1. (112) Sn2Au2Ba surface [No. 129]: the study of adsorption in HSE06+D4 (starting from r²SCAN's structures) ΔE_ads(COOH) at the HSE06-D4 level -1.16 eV, HSE06-D4 relative adsorption energy ΔΔE_ads(COOH − HCOO) 0.95 eV, ΔE_ads(HCOO) at the HSE06-D4 level -2.10 eV